Computed values

BaSr2MnS4 (Cmcm) was studied in r2SCAN+rVV10, where its n(Ba 5p) per atom summed over filled states equals 6.0, its occupied Ba 5p band centre relative to the VBM equals -12.50 eV, its n(Mn 3d) per atom summed over filled states equals 5.4, its occupied Mn 3d band centre relative to the VBM equals -2.36 eV, its n(S 3p) per atom summed over filled states equals 5.4 and its occupied S 3p band centre relative to the VBM equals -1.77 eV.
Within r²SCAN, Tl2B4O7 (P-1) is found to have a n(Tl 6s) per atom summed over filled states of 1.8, an occupied Tl 6s band centre relative to the VBM of -2.82 eV, a n(Tl 6p) per atom summed over filled states of 0.6, an occupied Tl 6p band centre relative to the VBM of -2.59 eV, a n(B 2p) per atom summed over filled states of 1.1 and an occupied B 2p band centre relative to the VBM of -5.68 eV.
LaCoSi3 (#65) was studied in r²SCAN, where its n(Si 3p) per atom summed over filled states equals 2.8 and its centroid of the occupied Si 3p PDOS (EF = 0) equals -3.24 eV.
Ti2Pt9Cu (#123) was studied in r²SCAN, where its n(Ti 3d) per atom summed over filled states equals 2.8, its centroid of the occupied Ti 3d PDOS (EF = 0) equals -3.08 eV, its n(Pt 5d) per atom summed over filled states equals 8.9, its centroid of the occupied Pt 5d PDOS (EF = 0) equals -3.72 eV, its n(Cu 3d) per atom summed over filled states equals 9.7 and its centroid of the occupied Cu 3d PDOS (EF = 0) equals -2.07 eV.
Within r²SCAN, La2RuIn (#63) is found to have a n(La 5d) per atom summed over filled states of 2.1, a centroid of the occupied La 5d PDOS (EF = 0) of -1.78 eV, a n(La 4f) per atom summed over filled states of 0.2, a centroid of the occupied La 4f PDOS (EF = 0) of -1.51 eV, a n(Ru 4d) per atom summed over filled states of 7.4 and a centroid of the occupied Ru 4d PDOS (EF = 0) of -1.86 eV.
Ti2Nb6Sn (#12) was studied in r²SCAN, where its n(Sn 5p) per atom summed over filled states equals 3.0 and its centroid of the occupied Sn 5p PDOS (EF = 0) equals -3.24 eV.
YAu4In3 (R-3m) was studied in r²SCAN, where its n(Y 4d) per atom summed over filled states equals 2.2, its centroid of the occupied Y 4d PDOS (EF = 0) equals -2.78 eV, its n(Au 5d) per atom summed over filled states equals 9.6, its centroid of the occupied Au 5d PDOS (EF = 0) equals -4.94 eV, its n(In 5s) per atom summed over filled states equals 1.3 and its centroid of the occupied In 5s PDOS (EF = 0) equals -5.76 eV.
Lu2MnO2Se2 (#115) was studied in r²SCAN, where its n(O 2p) per atom summed over filled states equals 4.9, its occupied O 2p band centre relative to the VBM equals -3.70 eV, its n(Se 4p) per atom summed over filled states equals 4.9 and its occupied Se 4p band centre relative to the VBM equals -2.36 eV.